DFT results

[rev-vdW-DF2//r2SCAN+rVV10] MoF6 at the clean hexagonal La2O3(0001) surface, coverage 0.83 per nm², reacted: split into MoOF5 (with O from the surface, on La) and F (on La), 1 Mo-F bond opened (remark: not checked against measurements; other products may be lower): reactive adsorption energy from the gas (negative if exothermic) = -3.51 eV